Calculated properties

At the PBE level, YOs4B4 [P42/nmc] shows a magnetic moment of 0.00 μB/atom.
According to r2SCAN+rVV10, orthorhombic Tl<sub>2</sub>GeTe<sub>4</sub> [No. 23] has a magnetic moment of 0.00 μB/atom.
At the r2SCAN+U level, Ba2MnSiO6 [Pmc21] shows a magnetic moment of 0.00 μB/atom.
At the r2SCAN level, NbCl5 [P-1] shows a magnetic moment of 0.00 μB/atom.
At the r2SCAN+rVV10 level, rhombohedral Rb<sub>2</sub>Ge<sub>2</sub>O<sub>3</sub> [No. 166] shows a magnetic moment of 0.00 μB/atom.
According to PBE, monoclinic NaHSO<sub>4</sub>·H<sub>2</sub>O [No. 9] has a magnetic moment of 0.00 μB/atom.
According to r2SCAN+U, rhombohedral AcTiO<sub>3</sub> [No. 166] has a magnetic moment of 0.00 μB/atom.
According to PBE, Ca3AsBr3 [Pm-3m] has a magnetic moment of 0.00 μB/atom.
At the r2SCAN level, Hf2Ni2Sn [P42/mnm] shows a magnetic moment of 0.00 μB/atom.
At the r2SCAN level, rhombohedral Sr<sub>2</sub>HfGeO<sub>6</sub> [No. 148] shows a magnetic moment of 0.00 μB/atom.
At the PBE level, tetragonal LaIrSi [No. 109] shows a magnetic moment of 0.00 μB/atom.
At the r2SCAN level, perovskite neodymium manganite (remark: 4f moments left out) shows a magnetic moment of 0.80 μB/atom.
According to r2SCAN, CoFeSe4 [P2/m] has a magnetic moment of 0.17 μB/atom.
According to r2SCAN+rVV10, orthorhombic K<sub>2</sub>CaMgBi<sub>2</sub> [No. 26] has a magnetic moment of 0.00 μB/atom.
At the r2SCAN+rVV10 level, NaNi3GeS2 [R-3m] (remark: the magnetic order is undecided) shows a magnetic moment of 0.00 μB/atom.
At the PBE level, monoclinic MgNiMnF<sub>6</sub> [No. 8] shows a magnetic moment of 0.56 μB/atom.